First-principles data

Ca12Au6Al [Im-3] | r²SCAN | unsigned quadrupole coupling constant (QCC) of Au 259 MHz | highest pure quadrupole resonance frequency of gold 134 MHz
Ca3W2N6 [I4/mmm] | HSE06 + spin-orbit coupling | S (undoped, τ ∝ 1/DOS, 300 K) -6 uV/K
Ga4Se3S [P6_3mc], mobile holes (h⁺) | r2SCAN + spin-orbit coupling | thermopower S with 1e+21 carriers/cm³ at 600 K 33 uV/K
Rb2OsBr6 [I4/mmm] | r2SCAN+rVV10 | electric field gradient V_zz at Os 34.9 ×10²¹ V/m² | EFG asymmetry parameter η at the Os site 0.00
Zr3GeO8(001) (I-42m) with a Sb2TeSe2(0001) (R3m) overlayer | r2SCAN+rVV10 | interfacial dipole -0.20 eV
Y2Ni15Ir2 [R-3m], 193Ir Mössbauer effect | r²SCAN | quadrupolar splitting for Ir 1.08 mm/s | electric field gradient V_zz at Ir 7.00 ×10²¹ V/m² | EFG asymmetry parameter η at the Ir site 0.00
FePt4Cu3 [P4/mmm] | r²SCAN | electric field gradient V_zz at Pt 8.34 ×10²¹ V/m² | EFG asymmetry parameter η at the Pt site 0.35
NbNiAuAl [P4mm] | r²SCAN | electric field gradient V_zz at Au -6.91 ×10²¹ V/m² | EFG asymmetry parameter η at the Au site 0.00 | unsigned quadrupole coupling constant (QCC) of Au 91.5 MHz | highest pure quadrupole resonance frequency of gold 45.7 MHz
RbMnSb [P4/nmm] | r2SCAN + spin-orbit coupling | Mn orbital moment for magnetization along the c axis 0.033 μB | orbital moment per Mn atom (M ∥ a) 0.022 μB
La3Ag2Sn [Cmmm] | r²SCAN | Curie temp. 54 K
AuZn6Ga12 [R-3], 197Au Mössbauer effect | r²SCAN | quadrupolar splitting for Au 2.70 mm/s | electric field gradient V_zz at Au 25.5 ×10²¹ V/m² | EFG asymmetry parameter η at the Au site 0.00
Cu2InGaO4 [P-3m1], Ga_In, defect formation energy minimized over growth conditions | r2SCAN with HSE06 band edges (remark: Its formation energy is below zero at every Fermi level, so either the crystal takes up this defect in bulk, or a competing phase that would limit it isn't listed) | energy of formation for net charge 0 with the electron chemical potential at the VBM -0.48 eV
AuTe2Cl [Cmcm], mobile holes (h⁺) | HSE06 + spin-orbit coupling | thermopower S with 1e+18 carriers/cm³ at 900 K 2 uV/K
57Bi2O3·22Ta2O5·21Nb2O5 glass | r²SCAN (remark: a learned potential made the glass) | static dielectric constant 29.347
wolframite-type MgWO4 [P2/c], Fe_Mg | r2SCAN with HSE06 band edges (remark: further charges may be stable) | E(2+/3+) - E_VBM 0.84 eV | E(+/2+) - E_VBM 0.85 eV
Hf2Bi [I4/mmm] | r²SCAN | energy above the convex hull 41 meV/atom | cohesive energy E_c 5.17 eV per atom | total DOS at the Fermi energy 0.62 per eV per atom | Sommerfeld parameter γ from the bare DOS at E_F 4.38 mJ/(mol K²) | density 13.73 g/cm³ | E_form (SOC) -0.141 eV per atom
AuSO4 [C2/c] | r²SCAN | electric field gradient V_zz at Au -7.38 ×10²¹ V/m² | EFG asymmetry parameter η at the Au site 0.52 | unsigned quadrupole coupling constant (QCC) of Au 97.6 MHz | highest pure quadrupole resonance frequency of gold 50.9 MHz | EFG asymmetry parameter η at the S site 0.14
MgCoIn4 [Pmma] | r2SCAN + spin-orbit coupling | orbital moment per Co atom (M ∥ a) 0.035 μB | Co orbital moment for magnetization along the c axis 0.031 μB
P21/c Bi2O3(11-1) on R-3m YOF(0001) | r2SCAN+rVV10 with HSE06 band edges (remark: this method missed its lab check) | barrier height for electrons going from YOF to Bi2O3 -2.39 eV
Ni3RhZn [P2_1/m] | r2SCAN + spin-orbit coupling | rhodium orbital moment m_orb for the [1 0 −0.21] spin direction 0.048 μB | Rh orbital moment for magnetization along the b axis 0.036 μB
Ca9In4 [I4/m] | r²SCAN | universal anisotropy factor A_U 2.8
SrYCu2O5 [P4/mmm] | r²SCAN | antiferromagnetic transition temperature 273 K
La4RhIrSe2 [P2/m] | r2SCAN+rVV10 | electric field gradient V_zz at Ir -12.4 ×10²¹ V/m² | EFG asymmetry parameter η at the Ir site 0.21 | unsigned quadrupole coupling constant (QCC) of Ir 244 MHz | highest pure quadrupole resonance frequency of iridium 123 MHz
Rb3Bi2PuTe6 [C2/m] | r2SCAN+rVV10 | calculated electronic band gap E_g with SOC included 0.71 eV
Rb2Fe2I7 [Cm] | r2SCAN+U+rVV10 | barycentre of the filled part of the I 5p band referenced to the valence band edge E_v -1.26 eV
MnRh2Ir [P4/mmm] | r2SCAN + spin-orbit coupling | magnetic anisotropy energy density 7.19 MJ/m³ | magneto-crystalline anisotropy energy E_MCA 2.5 meV per magnetic atom
Eu7Cl2F12 [P-6] | r2SCAN+U | paramagnetic Curie temperature θ_p 4.3 K
Pd2Pt [P-3m1] | r2SCAN + spin-orbit coupling | Pd orbital moment for magnetization along the c axis 0.042 μB | Pt orbital moment for magnetization along the c axis 0.080 μB | orbital moment per Pd atom (M ∥ a) 0.023 μB | orbital moment per Pt atom (M ∥ a) 0.130 μB
VAuAl [P4/nmm] | r²SCAN | absolute value of the spin moment μ_S at the V site (SOC included) 1.13 μB
CdGeAs2(100) (I-42d) with a CoGe2(110) (Cmce) overlayer | r2SCAN+rVV10 (remark: this method failed a lab check: work of separation) | work of separation 1.92 J m-2
tetragonal chalcocite (Cu2S) | HSE06 + spin-orbit coupling | intrinsic carrier conc. (T = 900 K) 3e+15 cm⁻³
CaZrNbIr2 [I-4m2] | r²SCAN | electric field gradient V_zz at Ir -24.3 ×10²¹ V/m² | EFG asymmetry parameter η at the Ir site 0.33 | unsigned quadrupole coupling constant (QCC) of Ir 480 MHz | highest pure quadrupole resonance frequency of iridium 244 MHz